Calculations on LiGdSi$_2$N$_4$ [I$\bar{4}$] with r2SCAN+U ΔSCF yield a Stokes shift of the Ce³⁺ emission of 0.14 eV.
Calculations on AlV2O4 [Pmma] with r2SCAN yield a G of 90 GPa and a Young's modulus of 232 GPa.
Calculations on Y4Ta11ReO36 [P1] with r2SCANh yield a calculated E$_{gap}$ with SO coupling of 1.50 eV, a density of 8.08 g/cm3 and an energy above the lowest-energy combination of other phases of 17 meV/atom.
Calculations on trigonal B3N3TeZn [P-3, trigonal] with r2SCAN yield a heat of formation of -1.1 eV per atom.
Calculations on Sr4Co3O10 [P21/c] with r2SCAN yield a heat of formation of -2.2 eV per atom.
Calculations on the (001) surface of Ni7Pt2B8 [C2/m] (slab: large) with r2SCAN yield an E$_{ad}$ of H using r²SCAN of -0.33 eV, an E$_{ad}$ of S using r²SCAN of -1.04 eV and an E$_{ads}$(H) − E$_{ads}$(S) (r2SCAN) of 0.71 eV.
Calculations on the (0001) surface of boron monoselenide [P$\bar{6}$2c] with r2SCAN+rVV10 yield a surface energy σ of 0.1 J/m2.
With r2SCAN, we obtain for T′-praseodymium cuprate a heat of formation of -2.8 eV per atom.
Calculations on Co$_3$SbTe$_2$ [Cmcm] with r2SCAN yield a mean atomic volume of 18 Å³/atom.
With HSE06 with spin-orbit coupling, we obtain for Sr3Bi2Al2O3 [R32] a HSE06 spin splitting at the conduction band minimum of 0.000 meV, a linear spin-splitting coefficient at the conduction band minimum (HSE06) of 0.01 eV Å, a HSE06 Rashba fraction of the CBM spin texture of 0.00 %, a valley splitting at the valence band maximum (HSE06) of 0.000 meV and an E$_g$^dir − E$_g$ (HSE06+SOC) of 0.00 eV.
Calculations on the (01$\bar{1}$2) surface of TiTaMo [P3m1] with r2SCAN yield a surface energy σ of 2.6 J/m2.
With r2SCAN, we obtain for TaW2Si6 [C222] (slab: large) (remark: −0.53 eV on another face) an E$_{ad}$ of H using r²SCAN of -0.29 eV.
With r2SCAN, we obtain for ordered Ti$_3$In$_{0.5}$Ga$_{0.5}$ [Cmmm] a heat of formation of -0.2 eV per atom.
Calculations on KBe$_6$I$_{13}$ [R$\bar{3}$] with r2SCAN+rVV10 yield a bulk modulus B of 19 GPa.
Calculations on Ge$_4$As$_2$Te$_7$ [R$\bar{3}$m] with r2SCAN+rVV10 yield a total magnetic moment per atom of 0.0 μ_B/atom.
With r2SCAN, against HSE06's band edges, we obtain for the hydrogen interstitial in Ca$_7$Bi$_2$TeI$_6$ [P$\bar{3}$1m] a donor energy level below the bottom of the conduction band of 1.27 eV, an acceptor ionization energy ΔE$_A$ from the valence band edge of 0.79 eV, a min(E$_T$ − E$_V$, E$_C$ − E$_T$) for the deepest defect level of 0.79 eV and a defect formation energy of interstitial hydrogen in the +1 charge state for E$_F$ at the top of the valence band of 0.73 eV.
Calculations on Fe$_{10}$GaB$_3$ [Fm$\bar{3}$m] with r2SCAN yield a total magnetic moment per atom of 1.7 μ_B/atom.
With r2SCAN+rVV10, we obtain for ordered InSb$_{0.75}$As$_{0.25}$ [P$\bar{4}$3m] an elongation of the crystal's equilibrium form of 1, a flatness of the Wulff construction of 1, a ⟨γ⟩_Wulff of 0.58 J/m2, a nanoparticle formation energy (size 5 nm) of -0.072 eV per atom and a particle sphericity from the Wulff construction of 0.93.
With r2SCAN+rVV10, we obtain for Cs$_3$YRu$_4$Si$_2$P$_2$ [P4/mmm] a mean atomic volume of 30 Å³/atom.
Experiment gives MgO (Fm-3m) a shear modulus of 129 GPa (treated as isotropic solid) and a Young's modulus of 294.7 GPa (ceramic, 298 K, sample density 3.506 g/cm3). Experiment gives MgO (periclase, Fm-3m) a bulk modulus of 160 GPa (isothermal). With HSE06, we obtain for magnesium oxide [P6$_3$/mmc] a HSE06 bulk modulus of 166 GPa, a shear modulus (HSE06) of 123 GPa and an E (HSE06) of 296 GPa.
Calculations on a dilute Cu dopant in WRe$_7$ [Fm$\bar{3}$m] with r2SCAN yield a dilute heat of solution of Cu of 0.66 eV, a solution enthalpy ΔH$_{sol}$ of Cu at the solid solubility limit of 0.66 eV, a Cu-induced volume change per dopant atom of -2.6 Å3 and a change in heat of solution ΔH$_{sol}$ on going from the elemental reference to saturation of 0.00 eV.
With r2SCAN, we obtain for the (121) surface of ordered Sn$_{0.1}$Si$_{0.9}$ [I$\bar{4}$] a surface energy σ of 1.5 J/m2.
Calculations on Y$_5$GaS$_4$ [Cmcm] with PBEsol yield a bulk modulus B of 97 GPa.
With r2SCAN+rVV10, we obtain for ordered Cs$_{0.5}$Na$_{0.5}$C$_4$Bi$_2$Se [C2/m] a density of 5.61 g/cm3, an energy above the lowest-energy combination of other phases of 84 meV/atom, an E$_{coh}$ per atom of 5.18 eV per atom and a N(E$_F$) of 0.08 per eV per atom.